First-principles data

Al3GaP4 (P-43m, #215) by revPBE+D3 (remark: doubtful: it includes the strain energy of another functional's geometry) → mixing enthalpy with respect to F-43m AlP and F-43m GaP 1.271 meV atom⁻¹